hydroxylated anatase TiO2(001), with 4.7 terminal OH per nm², surface Ti atom (bonded to 6 O; 1.5 Å below the adsorbate-free surface's top heavy atom) beside intact adsorbed SiHCl3, coverage 0.78 per nm² by r2SCAN ΔSCF on r2SCAN+rVV10 geometries (remark: its lab check passed, but had no case like this; the real surface's full reconstruction is left out; its calibration, in a metal, may not carry over; less sure for a transition metal in a compound) -> core-level Ti 2p3/2 binding energy (from the vacuum level of the adsorbate-free surface, calibrated to one measured line) 463.34 eV
clean (100) surface of TiN, surface Ti atom (bonded to H and 5 N, and to Si of the adsorbate; 0.1 Å below the adsorbate-free surface's top heavy atom) beside the adsorbed product of the step SiH4 → SiH3* + H*, adsorbed at an areal density of 0.86/nm² by PBEsol ΔSCF on r2SCAN+rVV10 geometries (remark: its lab check passed, but had no case like this; the program warned about the relaxation's electronic state; its calibration, in a metal, may not carry over; the product may have lower forms) -> core-level Ti 2p3/2 binding energy (from the Fermi level, calibrated to one measured line) 454.87 eV
bare C54-TiSi2(001), surface Ti atom (bonded to 8 Si, and to S of the adsorbate; 0.1 Å below the adsorbate-free surface's top heavy atom) beside reacted SOCl2 (split into S (on Si and Ti), O (on Si and Ti) and 2 × Cl (on Ti)), coverage 0.64 per nm² by r2SCAN ΔSCF on r2SCAN+rVV10 geometries (remark: its lab check passed, but had no case like this; the thin slab distorts; the surface is metastable, as it has a lower form; its calibration, in a metal, may not carry over; other products may be lower) -> core-level Ti 2p3/2 binding energy (from the Fermi level, calibrated to one measured line) 453.81 eV